{"compound": "tetragonal LaCuSb₂", "space_group": "P4/nmm", "system": "structure optimized with r2SCAN", "method": "r²SCAN with spin–orbit coupling", "remark": "without dispersion, so weakly bound layers or chains may lie too far apart", "product ρλ of resistivity and mean free path (constant mean free path, along a) [×10⁻¹⁶ Ω m²]": 16.3, "product ρλ of resistivity and mean free path (constant mean free path, along c) [×10⁻¹⁶ Ω m²]": 143, "product ρλ of resistivity and mean free path (constant mean free path, from the conductivity's mean over directions) [×10⁻¹⁶ Ω m²]": 23.2}
{"compound": "amorphous In-Ga-Zn oxide (In:Ga:Zn = 1:1:4)", "system": "O atom (bonded to 1 Ga and 2 Zn; 3.63 Å from the defect) at interstitial H (charge -1; as a hydroxyl; nearest metals Zn at 2.5 Å, Zn at 2.6 Å, In at 2.7 Å, In at 2.8 Å and Zn at 2.9 Å)", "method": "LAK on r²SCAN geometries", "remark": "such values missed their lab check; a learned potential made the glass; it may ionize in a larger cell; metals trap two of the electrons, and in HSE06 such forms are almost never as stable as charge +1", "quadrupole coupling C_Q of ¹⁷O [MHz]": 3.36}
{"compound": "uncovered (100) face of copper", "system": "surface Cu atom (bonded to 8 Cu, and to 2 O of the adsorbate; 0.1 Å above the adsorbate-free surface's top heavy atom; one of 2 alike) beside reacted O3 (split into O (on Cu) and O2 (on Cu)), coverage 0.99 × 10¹⁴ cm⁻²", "method": "r²SCAN on r²SCAN+rVV10 geometries", "remark": "other products may be lower", "Bader charge of Cu (ground state) [e]": 0.42, "Bader charge of Cu (with the core hole, counting its charge) [e]": 0.89}
{"compound": "exchange reaction TaCl₅(g) + Al(C₂H₅)₃(g) → Ta(C₂H₅)Cl₄(g) + Al(C₂H₅)₂Cl(g)", "method": "ωB97X-D3(BJ)", "transition-state entropy at 298 K and 1 bar (relative to the separated reactants, singlet path, step 2 of 2) [J/(mol K)]": -206.3, "zero-point contribution to the transition-state enthalpy (relative to the separated reactants, singlet path, step 2 of 2) [kJ/mol]": 8.5}
{"compound": "amorphous indium gallium zinc oxide with an atomic ratio of In:Ga:Zn = 10:1:1", "system": "O atom (bonded to 3 In; 2.88 Å from the defect) at an O vacancy holding one H (charge -1; as H on metal; the missing O was bonded to 3 In; nearest metals In at 2.1 Å, In at 2.1 Å, In at 3.1 Å, In at 3.6 Å and Ga at 3.7 Å)", "method": "DFT (r2SCAN)", "remark": "such values missed their lab check; a learned potential made the glass; it may ionize in a larger cell; metals trap two of the electrons, and in HSE06 such forms are almost never as stable as charge +1; includes a lasting rearrangement of the glass", "quadrupole coupling C_Q of ¹⁷O [MHz]": 6.20, "field-gradient asymmetry η": 0.86}
{"compound": "gas-phase reaction La(iPr-fmd)3 + H2O → La(OH)(iPr-fmd)2 + HiPr-fmd", "system": "iPr-fmd: N,N'-diisopropylformamidinato", "method": "ωB97M(2)//PBE0-D3(BJ)", "remark": "not checked against measurements; the saddle lies below the separated products; the reactants first form a complex; the barrier from the reactants' complex may be much higher", "activation enthalpy at 298 K (one step, from separated reactants) [kJ/mol]": -56.2}
{"compound": "diamond cubic silicon", "space_group": "Fd3̄m", "system": "Zn interstitial defect (Znᵢ), q = +1, 1 unpaired spin, defect density 1e20 cm⁻³, without phonon-carrier scattering", "method": "HSE06 (partly with r²SCAN force constants) + T-matrix and Boltzmann transport", "remark": "the same calculation in r2SCAN missed its lab check on dopants that give free carriers; leaves out scattering by the defect's spin or reorientation", "lattice thermal conductivity at 300 K (with only the defect's force-constant change, as if it had no mass) [W/(m K)]": 135}
{"compound": "BHCl₂(a) → BHCl(a) + Cl(a) on the Ir(111) facet", "method": "harmonic transition-state theory on r²SCAN+rVV10//rev-vdW-DF2", "remark": "the same calculation in rev-vdW-DF2 missed its lab check on barriers", "log10 of the forward rate constant in s⁻¹ (200 °C)": 12.0, "log10 of the forward rate constant in s⁻¹ (300 °C)": 12.2, "log10 of the forward rate constant in s⁻¹ (400 °C)": 12.3, "log10 of the backward rate constant in s⁻¹ (300 °C, per site at unit coverages)": 7.3, "log10 of the reaction probability per collision from the gas (300 °C)": 0.0}
{"compound": "amorphous SiO₂ with 4.1 Si-CH₃ groups/nm²", "system": "HfCl4 adsorbed, supercell area 1.45 nm², p_gas = 10 Pa", "method": "transition-state theory on HSE06-D3(BJ)//r²SCAN+rVV10", "remark": "not checked against measurements; one patch of a glass that a learned potential made; the slab may have a lower form", "log10 of the equilibrium fractional coverage by the intact molecule, ignoring reactions (250 °C)": -3.6}
{"compound": "gas-phase reaction SnMe3(OiPr) → SnMe3 + OiPr", "method": "CCSD(T)//PBE0-D3(BJ)", "remark": "not checked against measurements", "bond dissociation enthalpy at 298 K [kJ/mol]": 359.3}
{"compound": "aqueous reaction Si(NH₂)₂F-NHSiH₃ + HF₂⁻ (Si–N scission, SiN_x cluster model)", "system": "no further explicit waters, etchant at 1 mol/L, associative path", "method": "PBE0-D3(BJ)/SMD//B3LYP-D4", "remark": "this method missed its lab check; with so few waters the separated reactants lie too high, so the etchant seems too reactive", "Gibbs energy of the product complex relative to the separated reactants (25 °C) [kJ/mol]": -35.5}
{"compound": "bare W(110)", "system": "reaction HfCp(NMe2)3 → C11H22HfN3* + H* (by C-H scission; HfCp(NMe2)3 = (cyclopentadienyl)tris(dimethylamido)hafnium) at a full inhibitor layer of 1,3-dimethylimidazol-2-ylidene (bound by IMe → C5H7N2* + ½ H2; 3.4 per nm²), less one molecule per cell,, 1.48 nm² cell", "method": "r²SCAN+rVV10", "Bader charge of the reacting W atom at the transition state [e]": 0.24, "Bader charge of the reacting C atom at the transition state [e]": -0.41, "Bader charge of the reacting H atom at the transition state [e]": -0.15}
{"compound": "TaBe2", "space_group": "Fd-3m", "system": "r2SCAN structure", "method": "r²SCAN with spin–orbit coupling", "mean Fermi velocity [×10⁵ m/s]": 3.61}
{"compound": "orthorhombic rhodium silicide", "system": "r2SCAN-relaxed structure, b < a < c", "method": "r²SCAN with spin–orbit coupling + Boltzmann transport with a constant mean free path", "remark": "the same calculation in r2SCAN missed its lab check; the mean Hall coefficient's sign depends on the scattering that is assumed; so anisotropic that a polycrystal's value can lie far from the mean", "ordinary weak-field Hall coefficient at 295 K (negative if electron-like) (field along a) [×10⁻¹⁰ m³/C]": 1.16, "ordinary weak-field Hall coefficient at 295 K (negative if electron-like) (field along b) [×10⁻¹⁰ m³/C]": 2.50, "ordinary weak-field Hall coefficient at 295 K (negative if electron-like) (field along c) [×10⁻¹⁰ m³/C]": -4.35, "ordinary weak-field Hall coefficient at 295 K (negative if electron-like) (averaged over directions) [×10⁻¹⁰ m³/C]": -0.231}
{"compound": "H-covered Ru(0001) (1 ML, fcc sites)", "system": "reaction Ru(EtCp)2 → C14H17Ru* + H* (by C-H scission; Ru(EtCp)2 = bis(ethylcyclopentadienyl)ruthenium), supercell area 1.01 nm², p_gas = 10 Pa", "method": "transition-state theory on r²SCAN+rVV10", "remark": "this method missed its lab check on sticking probabilities; another reaction may be faster; assumes that the H is carried off", "log10 of the net rate per site in s⁻¹, ignoring competing reactions (150 °C)": -9.1, "log10 of the net rate per site in s⁻¹, ignoring competing reactions (250 °C)": -7.6, "log10 of the net rate per site in s⁻¹, ignoring competing reactions (350 °C)": -6.5, "log10 of the net rate per site in s⁻¹, ignoring competing reactions (450 °C)": -5.7}
{"compound": "gaseous TaF4(OSiMe3)", "system": "name: tetrafluoro(trimethylsiloxo)tantalum", "method": "binary-encounter-Bethe (BEB) theory on Hartree-Fock orbitals with an ωB97M-V threshold", "remark": "not checked against measurements; Hartree-Fock's electronic state may differ from DFT's", "total electron-impact ionization cross section at 100 eV [Å²]": 18.6, "total electron-impact ionization cross section at 200 eV [Å²]": 15.9, "total electron-impact ionization cross section at 500 eV [Å²]": 9.98, "total electron-impact ionization cross section at 1000 eV [Å²]": 6.22}